DFT results

HSE06 on r2SCAN geometries predicts that C on Ge's site at the 90° Shockley partial in Ge (space group Fd-3m) (Burgers vector 1/6⟨112⟩, line along ⟨110⟩, glide plane (111), core structure: glide set, with the double-period reconstruction, one defect per 16.1 Å of line) (remark: the same calculation in r2SCAN missed its lab check in Si; an electronic state is unsure) has a dislocation binding energy of the defect with charge 0, positive if attractive of 0.83 eV.

RPBE on PBEsol geometries predicts that substitutional Mn on the W site at the 1/2⟨111⟩ edge dislocation in W (space group Im3̄m, No. 229) (Burgers vector b = 1/2⟨111⟩, ξ = ⟨112⟩, glide on (110), linear defect density of 1 per 7.7 Å) (remark: the same calculation in r2SCAN missed its lab check) has an Eb to the dislocation, positive if attractive of 1.12 eV.

HSE06 on r2SCAN geometries gives Fe substituting for Ga at the As core of a 30° Shockley partial in GaAs (space group F4̄3m, No. 216) (Burgers vector 1/6⟨112⟩, line along ⟨110⟩, glide plane (111), core structure: glide set, with its core atoms paired along the line, one defect per 16.0 Å of line) (remark: the same calculation in r2SCAN missed its lab check in Si; includes the potential of a charged line, which depends on the cell) a dislocation binding energy of the defect with charge -1, positive if attractive of 0.54 eV.

HSE06 on r2SCAN geometries gives W_i at the 90° Shockley partial in Si (space group Fd3̄m, No. 227) (Burgers vector 1/6⟨112⟩, line along ⟨110⟩, glide plane (111), core structure: glide set, with the double-period reconstruction, one defect per 15.4 Å of line) (remark: the same calculation in r2SCAN missed its lab check) an Eb to the dislocation (Eb > 0 attractive), EF − E_VBM = 0.09 eV of 0.46 eV and an Eb to the dislocation (Eb > 0 attractive), EF − E_VBM = 0.97 eV of 0.50 eV.